harmonic transition-state theory on rev-vdW-DF2 predicts that the conversion of adsorbed Mo(acac)2 and adsorbed O to adsorbed Mo(CH3C(O)CC(CH3)O)(acac) and adsorbed OH on Mo(110) (acac: acetylacetonate) (remark: this method missed its lab check on barriers; the barrier may be too low, as DFT didn't follow the whole path) has a log10 of the forward rate constant in s⁻¹ at 200 °C, per site at unit coverages of -4.3, a log10 of the forward rate constant in s⁻¹ at 300 °C, per site at unit coverages of -1.4, a log10 of the forward rate constant in s⁻¹ at 400 °C, per site at unit coverages of 0.6 and a log10 of the backward rate constant in site⁻¹ s⁻¹ at 300 °C and unit coverages of 3.7.
harmonic transition-state theory on rev-vdW-DF2 gives the bond scission of adsorbed CH3C(CH2)C(CH2)CH2 that gives CH3C(CH)C(CH2)CH2* and H* on ruthenium (10-15) (remark: this method missed its lab check on barriers) a log10(kf/s⁻¹) at 200 °C of 7.7, a log10(kf/s⁻¹) at 300 °C of 8.7, a log10(kf/s⁻¹) at 400 °C of 9.3 and a log10 of the backward rate constant in site⁻¹ s⁻¹ at 300 °C and unit coverages of 6.1.
harmonic transition-state theory on r2SCAN+rVV10//rev-vdW-DF2 gives the bond scission of adsorbed NH3 that gives NH2* and H* on rhodium (211) (remark: the same calculation in rev-vdW-DF2 missed its lab check on barriers; the slab's lower magnetic state isn't used) a log10(kf/s⁻¹) at 200 °C of 4.3, a log10(kf/s⁻¹) at 300 °C of 5.6, a log10(kf/s⁻¹) at 400 °C of 6.5, a log10 of the backward rate constant in site⁻¹ s⁻¹ at 300 °C and unit coverages of 1.8 and a log10 γ at 300 °C, γ = reaction probability per gas-surface collision of 0.0.
harmonic transition-state theory on r2SCAN+rVV10//rev-vdW-DF2 gives the bond scission of adsorbed CH3C(CH2)CH3 that gives CH3C(CH)CH3* and H* on iridium (111) (remark: the same calculation in rev-vdW-DF2 missed its lab check on barriers) a log10(kf/s⁻¹) at 200 °C of 12.0, a log10(kf/s⁻¹) at 300 °C of 12.2, a log10(kf/s⁻¹) at 400 °C of 12.2, a log10 of the backward rate constant in site⁻¹ s⁻¹ at 300 °C and unit coverages of 8.4 and a log10 γ at 300 °C, γ = reaction probability per gas-surface collision of 0.0.
harmonic transition-state theory on r2SCAN+rVV10//rev-vdW-DF2 predicts that the elementary step CH3* → CH2* + H* on the Si-terminated (011) surface of IrSi (axes b < a < c) (remark: the same calculation in rev-vdW-DF2 missed its lab check on barriers) has a log10(kf/s⁻¹) at 200 °C of 1.6, a log10(kf/s⁻¹) at 300 °C of 3.4, a log10(kf/s⁻¹) at 400 °C of 4.8 and a log10 of the backward rate constant in site⁻¹ s⁻¹ at 300 °C and unit coverages of 7.4.
harmonic transition-state theory on RPBE//rev-vdW-DF2 gives *CH3C(CH3)O + *O → *CH3C(CH2)O + *OH on Cu(111) (remark: a lower minimum lies just before the saddle) a log10 of the forward rate constant in s⁻¹ at 200 °C, per site at unit coverages of 8.1, a log10 of the forward rate constant in s⁻¹ at 300 °C, per site at unit coverages of 8.7 and a log10 of the forward rate constant in s⁻¹ at 400 °C, per site at unit coverages of 9.1.
harmonic transition-state theory on optB88-vdW//rev-vdW-DF2 predicts that the reaction Ni(dmap)2* → Ni(CH3N(CH3)CHCH(CH3)O)(dmap)* + H* on Ni/Si-terminated NiSi(111) precovered with 2.6 Si per nm² (1.54 nm² cell, dmap: 1-dimethylamino-2-propoxide) (remark: the same calculation in rev-vdW-DF2 missed its lab check on clean surfaces' barriers; may be too fast, as any rise to the separated fragments isn't counted) has a log10(kf/s⁻¹) at 200 °C of -9.1, a log10(kf/s⁻¹) at 300 °C of -5.3, a log10(kf/s⁻¹) at 400 °C of -2.6 and a log10 γ at 300 °C, γ = reaction probability per gas-surface collision of -6.2.
harmonic transition-state theory on optB88-vdW//rev-vdW-DF2 predicts that bond scission in TiBr4* yielding TiBr3* + Br* on Si-terminated TiSi(210) (axes chosen so that b < c < a) (remark: the same calculation in rev-vdW-DF2 missed its lab check on barriers) has a log10(kf/s⁻¹) at 200 °C of 11.7, a log10(kf/s⁻¹) at 300 °C of 11.8, a log10(kf/s⁻¹) at 400 °C of 11.9, a log10 of the backward rate constant in site⁻¹ s⁻¹ at 300 °C and unit coverages of 8.7 and a log10 γ at 300 °C, γ = reaction probability per gas-surface collision of 0.0.